DFT results

## zirconium disilicide (ZrSi2) (Cmcm), F interstitial (F_i), most favorable position, F surrounded by 1 Si and 1 Zr atoms
DFT-r2SCAN results
F LVM energy (lowest of 3 modes, fixed host): 26 meV
ħω_2 of F in the frozen host (ω_1 ≤ ω_2 ≤ ω_3): 43 meV
vibrational quantum hν of F in a rigid host (stiffest of three modes): 68 meV

## MoP (P-6m2), F migration by the interstitial mechanism, at the highest saddle for diffusion in three dimensions, F next to 1 P and 1 Mo
DFT-r2SCAN results
lower F vibrational frequency ħω normal to the jump path in a rigid host lattice: 41 meV
higher vibrational energy ħω of F perpendicular to the migration path (host atoms fixed): 67 meV

## molybdenum hemicarbide (Mo2C) (Pbcn), F interstitial (F_i), a further low-energy site, F surrounded by 6 Mo and 5 C, offset 1.87 Å from the closest undisplaced Mo position
DFT-r2SCAN results
F LVM energy (lowest of 3 modes, fixed host): 30 meV
ħω_2 of F in the frozen host (ω_1 ≤ ω_2 ≤ ω_3): 32 meV
vibrational quantum hν of F in a rigid host (stiffest of three modes): 50 meV

## niobium subnitride (Nb2N) (P-31m), F interstitial (F_i), a further low-energy site, F surrounded by 6 Nb and 8 N, offset 2.18 Å from the closest undisplaced Nb position
DFT-r2SCAN results
F LVM energy (lowest of 3 modes, fixed host): 17 meV
ħω_2 of F in the frozen host (ω_1 ≤ ω_2 ≤ ω_3): 17 meV
vibrational quantum hν of F in a rigid host (stiffest of three modes): 43 meV